DFT results

At the r2SCAN level, the InMg3Sb5Se6S6 (10-1) surface [No. 8] shows a surface energy of 0.16 J/m2.

According to r2SCAN, the ZnSi5As2 (001) surface [No. 115] (remark: may be polar) has a surface energy of 1.54 J/m2.

At the r2SCAN+rVV10 level, the (130) surface of ZrNiAl2 [Cmcm] (no spin) shows a surface energy of 2.09 J/m2.

At the r2SCAN level, the Be3CoV3B2 (11-20) surface [No. 189] (no spin) shows a surface energy of 3.16 J/m2.

According to r2SCAN, the Ga4PbS4 (110) surface [No. 205] has a surface energy of 0.55 J/m2.

According to PBEsol, the (110) surface of Mg3GaO [Pm-3m] has a surface energy of 0.94 J/m2.

At the r2SCAN+rVV10 level, the (11-20) surface of LiSrP [P63/mmc] shows a surface energy of 0.88 J/m2.

At the r2SCAN level, the Hf5Si3B (0001) surface [No. 193] shows a surface energy of 2.19 J/m2.

According to r2SCAN, the Sn7Ti6O26 (100) surface [No. 14] has a surface energy of 1.28 J/m2.

According to r2SCAN, the Y2CS (20-21) surface [No. 194] (remark: may be polar) has a surface energy of 1.31 J/m2.

According to r2SCAN, the BiRbF4 (100) surface [No. 40] (remark: perhaps lowered by a distortion) has a surface energy of 0.27 J/m2.

According to r2SCAN+rVV10, the (01-18) surface of LuCuZn2Te4 [R3m] has a surface energy of 0.43 J/m2.

According to r2SCAN, the Ga2Cu2Co (110) surface [No. 139] has a surface energy of 1.22 J/m2.

According to r2SCAN, the (100) surface of Er2SiO4Se [Pbcm] (another cut) has a surface energy of 0.81 J/m2.

At the r2SCAN level, the Mo2Li3N4 (0001) surface [No. 187] shows a surface energy of 0.20 J/m2.

At the r2SCAN+rVV10 level, the Ga5P3Se3 (100) surface [No. 26] shows a surface energy of 0.72 J/m2.

At the r2SCAN level, the (10-10) surface of Ti3Si [P63/mmc] shows a surface energy of 2.04 J/m2.

According to r2SCAN, the (111) surface of ThB12 [Fm-3m] has a surface energy of 2.83 J/m2.

At the r2SCAN level, the Al2BiYO6 (02-21) surface [No. 146] shows a surface energy of 1.31 J/m2.

According to r2SCAN+rVV10, the CaGeSe2 (111) surface [No. 6] has a surface energy of 0.53 J/m2.

At the r2SCAN level, the Ir2RhNi2 (010) surface [No. 63] shows a surface energy of 2.32 J/m2.

At the r2SCAN level, the Nb3Cr2AlO12 (110) surface [No. 13] shows a surface energy of 1.37 J/m2.

At the r2SCAN level, the Au3GdO6 (0001) surface [No. 147] shows a surface energy of 0.66 J/m2.

At the r2SCAN level, the (111) surface of Mg2NiZnGeSi [Pmm2] (no spin) shows a surface energy of 0.98 J/m2.